Computed values

At the harmonic transition-state theory on rev-vdW-DF2 level, the reaction RhCp(CO)2* → Rh(CO)2* + (Cp)* on Rh(211) precovered with 7.9 O per nm² (1.78 nm² cell) (remark: this method missed its lab check on clean surfaces' barriers; the layer rearranges into a higher form than its reference, and a lower one may exist; may be too fast, as any rise to the separated fragments isn't counted) shows a base-10 logarithm of the reaction probability per incident gas molecule at 300 °C, if not blocked by the layer of 0.0.

According to harmonic transition-state theory on rev-vdW-DF2, the dissociation of adsorbed O3 into adsorbed O2 and O on O-precovered Ir(211) (9.1 O atoms per nm²) (1.09 nm² cell) (remark: this method missed its lab check on clean surfaces' barriers; the layer has a lower arrangement that the search missed; the layer rearranges into a higher form than its reference, and a lower one may exist; the search may have missed a lower arrangement of the layer; any barrier to entering the layer is left out; no saddle, as the path falls straight to the products) has a base-10 logarithm of the reaction probability per incident gas molecule at 300 °C, if not blocked by the layer of 0.0.

At the harmonic transition-state theory on rev-vdW-DF2 level, the reaction Ru(cymene)(chd)* → Ru(cyclo[C(CH(CH2)(CH3))CHCHC(CH3)CHCH])(chd)* + H* on Ru(10-15) precovered with 11.8 H per nm² (1.69 nm² cell, chd: 1,3-cyclohexadiene, cymene: p-cymene) (remark: this method missed its lab check on clean surfaces' barriers; the barrier may be far too high, as the path may not begin at the reactant's lowest pose; may be too fast, as any rise to the separated fragments isn't counted) shows a base-10 logarithm of the reaction probability per incident gas molecule at 300 °C, if not blocked by the layer of 0.0.

At the harmonic transition-state theory on optB88-vdW//rev-vdW-DF2 level, the Mo(acac)3* → Mo(acac)2* + acac* step on molybdenum (110) bearing 1.1 adsorbed acetylacetonate per nm² (1.75 nm² cell, acac: acetylacetonate) (remark: the same calculation in rev-vdW-DF2 missed its lab check on clean surfaces' barriers; the barrier may be far too high, as the path may not begin at the reactant's lowest pose; the layer rearranges into a higher form than its reference, and a lower one may exist; close to its periodic image, so may depend on the cell's size; the search may have missed a lower arrangement of the layer; no saddle, and the path may rise further; may be too fast, as any rise to the separated fragments isn't counted) shows a base-10 logarithm of the reaction probability per incident gas molecule at 300 °C, if not blocked by the layer of 0.0.